DFT results

crystal; symmetry; theory; main component Vzz of the EFG tensor at Sr [×10²¹ V/m²]; EFG asymmetry parameter η at the Sr site; magnitude of the Sr quadrupole coupling constant [MHz]; frequency of the uppermost Sr NQR line [MHz]
SrAu₂Al₂; P4/nmm; r2SCAN; 1.84; 0.00; 13.6; 2.26